formula & case & method & remark & quadrupole coupling C_Q of ¹⁷O [MHz] & field-gradient asymmetry η \\
\hline
amorphous-phase InGaZnO$_4$ & O atom (bonded to 1 In and 2 Ga; 3.19 Å from the defect) at interstitial H (charge -1; as H on metal; nearest metals In at 1.8 Å, In at 2.0 Å, Ga at 3.0 Å, Ga at 3.0 Å and In at 3.1 Å) & r²SCAN & such values missed their lab check; a learned potential made the glass; usually not the lowest form at this charge; includes a lasting rearrangement of the glass & 5.30 & 0.29 \\